Calculated properties

Task: estimate the r2SCAN result for Ti2InN (space group P63/mmc).
Answer: volumetric mass density 6.52 g cm⁻³, decomposition energy (negative if stable) -60 meV atom⁻¹, cohesive energy (E_coh) 5.35 eV/atom and density of states at the Fermi level 0.56 per eV per atom
As measured, it has a density of 6.54 g/cm³ (theoretical density from lattice parameters).

Q: What does PBE force theorem, Monte Carlo give for Cr2CCl2 (space group P-3m1, trigonal) (transition: Néel)?
A: The T_N (magnetic force theorem) is 1090 K.